Calculated properties

A freestanding sheet of ThTe₃ was studied in PET-OMat-S (machine-learned potential), where its lowest ω_opt(Γ) (< 0 if imaginary) equals 25.10 cm-1.
wurtzite CdS in No. 186 (+1.5% biaxial strain in the (0001) plane, other dimensions held) was studied in PBE, where its lowest ω_opt(Γ) (< 0 if imaginary) equals 45.32 cm-1.
Within PET-OMAD-S (machine-learned potential), w-BN in P63mc (+1.5% biaxial strain in the (0001) plane, other dimensions held) is found to have a lowest ω_opt(Γ) (< 0 if imaginary) of 435.2 cm-1.
ZnSiN2 in P3m1 was studied in SevenNet-l3i5 (machine-learned potential), where its lowest ω_opt(Γ) (< 0 if imaginary) equals 165.8 cm-1.
Within PET-OMat-S (machine-learned potential), orthorhombic Ag₄Pt₄CoFe₃ in No. 25 is found to have a lowest ω_opt(Γ) (< 0 if imaginary) of 51.45 cm-1.
Within PET-MAD-S 1.6 (machine-learned potential), t-Se is found to have a lowest ω_opt(Γ) (< 0 if imaginary) of 73.16 cm-1.
orthorhombic WTaSi₄ in No. 65 (-1.5% uniaxial strain along [001]) was studied in PET-MAD-S 1.6 (machine-learned potential), where its lowest ω_opt(Γ) (< 0 if imaginary) equals 165.2 cm-1.
Within PET-OMat-S (machine-learned potential), rhombohedral GaAuC₂O₆ in No. 148 is found to have a lowest ω_opt(Γ) (< 0 if imaginary) of 63.93 cm-1.
trigonal Ga₂PAs in No. 156 was studied in PBEsol+D3(BJ), where its lowest ω_opt(Γ) (< 0 if imaginary) equals 58.39 cm-1.
Within MACE-MPA-0 (machine-learned potential), rhombohedral InAlO₃ in No. 161 is found to have a lowest ω_opt(Γ) (< 0 if imaginary) of 139.5 cm-1.
wurtzite LiI was studied in PBE, where its lowest ω_opt(Γ) (< 0 if imaginary) equals 27.05 cm-1.
tetragonal SnSiS₄ in No. 115 was studied in PBE+D3(BJ), where its lowest ω_opt(Γ) (< 0 if imaginary) equals 42.13 cm-1, its ε_∞ (isotropic average) equals 5.953 and its n_avg (long-wavelength limit, mean over directions) equals 2.440.
Within PET-OMAD-S (machine-learned potential), hexagonal Ti₂Hf₃Si₃ in No. 193 is found to have a lowest ω_opt(Γ) (< 0 if imaginary) of 67.23 cm-1.
Within r2SCAN, TaWC2 in P4/mmm is found to have a lowest ω_opt(Γ) (< 0 if imaginary) of 112.3 cm-1.
Within MACE-MPA-0 (machine-learned potential), hexagonal MnCoP in No. 189 is found to have a lowest ω_opt(Γ) (< 0 if imaginary) of 130.7 cm-1.
YScN2 in P4/mmm (-4.5% uniaxial strain along [100], other dimensions held) was studied in PET-OMat-S (machine-learned potential), where its lowest ω_opt(Γ) (< 0 if imaginary) equals -160.3 cm-1.
Within optB88-vdW, CuAu-type BiNa is found to have a lowest ω_opt(Γ) (< 0 if imaginary) of 106.3 cm-1.
Within PBE, KLiAu2S2 in Amm2 is found to have a lowest ω_opt(Γ) (< 0 if imaginary) of -177.7 cm-1, an ε_∞ (isotropic average) of 4.854 and a n_avg (long-wavelength limit, mean over directions) of 2.203.
Within PET-OMAD-S (machine-learned potential), trigonal NbMoCN in No. 156 is found to have a lowest ω_opt(Γ) (< 0 if imaginary) of 209.3 cm-1.
In experiments on unstrained AlLiO2 (γ, P41212), the refractive index is 1.6014 (single crystal, at 633 nm, along c). γ-AlLiO₂ (-0.8% biaxial strain in the (001) plane) was studied in PBEsol, where its lowest ω_opt(Γ) (< 0 if imaginary) equals 121.0 cm-1, its ε_∞ (isotropic average) equals 2.786, its n_avg (long-wavelength limit, mean over directions) equals 1.669 and its n_e − n_o equals -0.019.
B20 CoSi (+0.8% biaxial strain in the (111) plane) was studied in GFN1-xTB (tight binding), where its lowest ω_opt(Γ) (< 0 if imaginary) equals 161.6 cm-1.
Within PBE, a freestanding sheet of MoWSe₄ (+2% biaxial strain in its plane) is found to have a lowest ω_opt(Γ) (< 0 if imaginary) of 95.85 cm-1.
orthorhombic NbTaP₂ in No. 44 was studied in PET-OMat-S (machine-learned potential), where its lowest ω_opt(Γ) (< 0 if imaginary) equals 156.2 cm-1.
trigonal Be₂MgAs₂ in No. 164 was studied in PBEsol, where its lowest ω_opt(Γ) (< 0 if imaginary) equals 96.86 cm-1.
Within PBE, rhombohedral GaBAsSb in No. 160 is found to have a lowest ω_opt(Γ) (< 0 if imaginary) of 31.34 cm-1.
trigonal MoVN₂ in No. 164 (-3% biaxial strain in the (0001) plane) was studied in CHGNet 0.3.0 (machine-learned potential), where its lowest ω_opt(Γ) (< 0 if imaginary) equals 96.53 cm-1.
2H-WSe₂ (+3% uniaxial strain along [11-20]) was studied in CHGNet 0.3.0+D3(BJ) (machine-learned potential), where its lowest ω_opt(Γ) (< 0 if imaginary) equals 16.06 cm-1.
monoclinic Ge₃Si₅ in No. 8 (-1.5% uniaxial strain along [100]) was studied in Tersoff (force field), where its lowest ω_opt(Γ) (< 0 if imaginary) equals 135.4 cm-1.
Within PBEsol, hexagonal Sc₃GaN₄ in No. 187 is found to have a lowest ω_opt(Γ) (< 0 if imaginary) of 142.0 cm-1, an ε_∞ (isotropic average) of 7.609 and a n_avg (long-wavelength limit, mean over directions) of 2.758.
As measured, unstrained ThO2 (Fm-3m) has an electronic permittivity of 4.3 (square of refractive index above lattice frequencies) and a refractive index of 2.1113 (at 589 nm). cubic ThO₂ (+2% biaxial strain in the (001) plane, other dimensions held) was studied in PBEsol, where its lowest ω_opt(Γ) (< 0 if imaginary) equals 248.6 cm-1, its ε_∞ (isotropic average) equals 4.858, its n_avg (long-wavelength limit, mean over directions) equals 2.204 and its n_e − n_o equals -0.022.
SiSe2 in Ibam was studied in PBE+D3(BJ), where its lowest ω_opt(Γ) (< 0 if imaginary) equals 56.38 cm-1, its ε_∞ (isotropic average) equals 5.617 and its n_avg (long-wavelength limit, mean over directions) equals 2.370.
Within PBEsol, Ni2SSe in P-6m2 (at 4.5 GPa) is found to have a lowest ω_opt(Γ) (< 0 if imaginary) of 106.5 cm-1.